First-principles data

compound; space group; system; functional; remark; result
Nb5Mo4Fe(101) surface; P4/mmm; 9.3 Å thick film; HSE; doubtful; vacuum work function 3.48 eV
RhPd2Cu5(100) surface; I4/mmm; 3.8 Å thick film; r²SCAN; -; vacuum work function 4.87 eV
LaPtBN(100) surface; P4/nmm; 7.6 Å thick film; HSE; -; density of states within about 0.2 eV of the Fermi energy 0.348 states/eV per atom
RuCoCu(10-10) surface; P-3m1; 8.9 Å thick film; HSE; doubtful; vacuum work function 4.36 eV